First-principles data

formula & symmetry & method & mean Bader basin volume (Rb) [Å³] & mean Bader basin volume (Dy) [Å³] & mean Bader basin volume (Y) [Å³] & mean Bader basin volume (Te) [Å³] \\
\hline
Rb$_2$DyYTe$_4$ & P2/m & r2SCAN+rVV10 & 29.6 & 18.1 & 16.6 & 49.9 \\